{"compound": "rhombohedral SrB2NbO6", "space_group": "R-3, No. 148", "system": "neutral B vacancy, 30-atom supercell, referenced to the pure elements", "method": "DFT (PBEsol)", "ΔE_f [eV]": -0.80}
{"compound": "rhombohedral ZrHf6CN6", "space_group": "R3m, No. 160", "system": "neutral N vacancy (site 6 of 6), 42-atom supercell, referenced to the pure elements", "method": "PET-OMAD-S (machine-learned potential)", "ΔE_f [eV]": 3.40}
{"compound": "triclinic GaAg2PdF6", "space_group": "P-1, No. 2", "system": "neutral Pd-on-Ag antisite, 30-atom supercell, referenced to the pure elements", "method": "HSE06 hybrid DFT", "remark": "doubtful: it includes the strain energy of another functional's geometry", "ΔE_f [eV]": 0.73}
{"compound": "rhombohedral InSc6N7", "space_group": "R-3, No. 148", "system": "neutral H in an interstitial position, 28-atom supercell, referenced to the pure elements", "method": "r2SCAN meta-GGA", "ΔE_f [eV]": 1.46}
{"compound": "tetragonal ordered TiCoNiGa0.5Al0.5", "space_group": "P-4m2, No. 115", "system": "neutral Al vacancy, 32-atom supercell, referenced to the pure elements", "method": "PET-OMat-S (machine-learned potential)", "ΔE_f [eV]": 3.19}
{"compound": "trigonal Zn2AgAu2Sr", "space_group": "P-3m1, No. 164", "system": "neutral Au self-interstitial, 36-atom supercell, referenced to the pure elements", "method": "r2SCAN+D3(BJ)-ATM", "remark": "doubtful: it includes the strain energy of another functional's geometry", "ΔE_f [eV]": 0.58}
{"compound": "trigonal RhAg2Br6", "space_group": "P-31m, No. 162", "system": "neutral O in an interstitial position, 27-atom supercell, referenced to the pure elements", "method": "r2SCAN+rVV10", "remark": "doubtful: it includes the strain energy of another functional's geometry", "ΔE_f [eV]": 0.71}
{"compound": "trigonal RuLaMg", "space_group": "P31m, No. 157", "system": "neutral H in an interstitial position, 27-atom supercell, referenced to the pure elements", "method": "r2SCAN meta-GGA", "ΔE_f [eV]": -0.74}
{"compound": "monoclinic ordered Ga0.5Al1.5NAs", "space_group": "Pm, No. 6", "system": "neutral N vacancy (next to 4 Al), 32-atom supercell, referenced to the pure elements", "method": "OFR2", "remark": "doubtful: it includes the strain energy of another functional's geometry", "ΔE_f [eV]": 3.81}
{"compound": "orthorhombic ZnIrY", "space_group": "Cmcm, No. 63", "system": "neutral Zn-on-Ir antisite, 36-atom supercell, referenced to the pure elements", "method": "r2SCAN meta-GGA", "ΔE_f [eV]": 0.89}
{"compound": "orthorhombic Sr2ZnAsBi", "space_group": "Cmc2_1, No. 36", "system": "neutral Bi vacancy, 30-atom supercell, referenced to the pure elements", "method": "HSE06 hybrid DFT", "remark": "doubtful: it includes the strain energy of another functional's geometry", "ΔE_f [eV]": 2.78}
{"compound": "tetragonal ZnAg2Cl4", "space_group": "I-4, No. 82", "system": "neutral Ag vacancy (site 1 of 2), 35-atom supercell, referenced to the pure elements", "method": "DFT (PBEsol)", "ΔE_f [eV]": 1.00}
{"compound": "Sr3GaO", "space_group": "Pm-3m", "system": "neutral Sr-on-Ga antisite, 40-atom cell, from the pure elements", "method": "HSE06 hybrid DFT", "remark": "doubtful: it includes the strain energy of another functional's geometry", "ΔE_f [eV]": 2.71}
{"compound": "tetragonal ZrHfCN", "space_group": "I-4m2, No. 119", "system": "neutral Hf vacancy (next to 4 C and 2 N), 32-atom supercell, referenced to the pure elements", "method": "GAM", "remark": "doubtful: it includes the strain energy of another functional's geometry", "ΔE_f [eV]": 5.54}
{"compound": "half-Heusler CoVGe", "system": "neutral vanadium-on-Co antisite, 24-atom supercell, referenced to the pure elements", "method": "r2SCAN+rVV10", "ΔE_f [eV]": 3.60}
{"compound": "trigonal MnTiTe4", "space_group": "P-3m1, No. 164", "system": "neutral Ti vacancy, 24-atom supercell, referenced to the pure elements", "method": "DFT-LDA", "remark": "doubtful: it includes the strain energy of another functional's geometry", "ΔE_f [eV]": 3.50}
{"compound": "rhombohedral calcium metagermanate (CaGeO3)", "space_group": "R-3, No. 148", "system": "neutral Ge vacancy, 40-atom supercell, referenced to the pure elements", "method": "MS1", "remark": "doubtful: it includes the strain energy of another functional's geometry", "ΔE_f [eV]": 10.06}
{"compound": "orthorhombic CdZn2Te3", "space_group": "Cmc2_1, No. 36", "system": "neutral Cd-on-Zn antisite, 36-atom supercell, referenced to the pure elements", "method": "r2SCAN+D3(BJ)", "remark": "doubtful: it includes the strain energy of another functional's geometry", "ΔE_f [eV]": 0.03}
{"compound": "trigonal TaHfVC3", "space_group": "P3m1, No. 156", "system": "neutral Ta-on-vanadium antisite, 24-atom supercell, referenced to the pure elements", "method": "HSE06 hybrid DFT", "remark": "doubtful: it includes the strain energy of another functional's geometry", "ΔE_f [eV]": -0.56}
{"compound": "tetragonal Au2NiMo", "space_group": "P4mm, No. 99", "system": "neutral Ni-on-Au antisite (next to 8 Au and 4 Ni), 32-atom supercell, referenced to the pure elements", "method": "DFT (PBEsol)", "ΔE_f [eV]": 0.24}
{"compound": "tetragonal ScMg7", "space_group": "I4/mmm, No. 139", "system": "neutral Mg-on-Sc antisite, Mg-rich environment, 72 atoms per supercell", "method": "HSE06 hybrid DFT", "remark": "doubtful: it includes the strain energy of another functional's geometry", "ΔE_f [eV]": 0.40}
{"compound": "tetragonal SnRh2Fe", "space_group": "I4/mmm, No. 139", "system": "neutral Fe vacancy, 32-atom supercell, referenced to the pure elements", "method": "MS-B86bl", "remark": "doubtful: it includes the strain energy of another functional's geometry", "ΔE_f [eV]": 0.84}
{"compound": "monoclinic BaTeSe2", "space_group": "C2/c, No. 15", "system": "neutral Ba vacancy, 32-atom supercell, referenced to the pure elements", "method": "rev-vdW-DF2", "ΔE_f [eV]": 5.43}
{"compound": "trigonal W3V2CN4", "space_group": "P3m1, No. 156", "system": "neutral vanadium-on-W antisite (site 3 of 3), 40-atom supercell, referenced to the pure elements", "method": "PET-OMat-S (machine-learned potential)", "ΔE_f [eV]": -2.25}